Task: estimate the optB88-vdW result for ordered Sn₀.₂₅Ge₀.₂₅Si₀.₅O₂ [Imm2, no. 44] (+1.5% [010] uniaxial strain).
Answer: hole mass (harmonic mean over directions) 1.523 m_e, energy relative to the unstrained cell 2.418 meV/atom and uniaxial stress, positive in tension 5.247 GPa

Q: What does PET-OMat-S (machine-learned potential) give for WTi₃C₄ [R-3m, no. 166] ((0001) in-plane biaxial strain of -1%)?
A: The volume is 10.1 Å³ per atom.